DFT results

formula, space group, system, method, ionization potential [eV]
YBiO4, P2/c, (1 1 -1) surface plane, r²SCAN, 7.08
Cs2V4O9, I-42d, (0 0 1) surface plane, r²SCAN, 2.26
SnPO3F, P21/c, (0 1 0) surface plane, r2SCAN+rVV10, 6.72
C2H6TeI2, C2/c, (1 1 0) surface plane, r²SCAN, 6.15
TlSr2SbO6, R-3, (11-20) surface plane, r²SCAN, 6.25
Ca2P2Se6, P21/c, (011) surface, r²SCAN, 5.81
ilmenite LiNbO3, -, (0001) surface plane, r²SCAN, 7.01
beta-B2O3, Cmc21, (010) surface, r²SCAN, 8.26
ScCrTeO6, P-31c, (0001) surface, r²SCAN, 6.77
NaTl2InF6, Fm-3m, (1 0 0) surface plane, r²SCAN, 7.22
chalcopyrite GaSb0.5As0.5, -, (1 1 0) surface plane, r²SCAN, 4.92
PaCl5, C2/c, (1 1 0) surface plane, r2SCAN+rVV10, 8.35
LiAgF4, C2/c, (010) surface, r²SCAN, 9.10
Ba2PbO3, P-1, (1 0 0) surface plane, r²SCAN, 4.54
In2GeSe, P-4m2, (1 1 2) surface plane, r²SCAN, 4.98
Cu2ZnGeSe2S2, Pmn21, (0 1 0) surface plane, r²SCAN, 5.01